Calculated properties

r2SCAN with HSE06 band edges predicts that F on S's site in CdGaAsS [R3m] (in the growth that favours it most) has a defect formation energy E^f for a mid-gap Fermi level of 0.64 eV.
r2SCAN with HSE06 band edges predicts that the F(O) defect in strontium aluminum oxide Sr2Al6O11 [No. 58] (8h site at (0.18, 0.55, 0.16), under the most favorable growth conditions for the defect) (remark: further charges may be stable) has a defect formation energy E^f for a mid-gap Fermi level of -0.21 eV.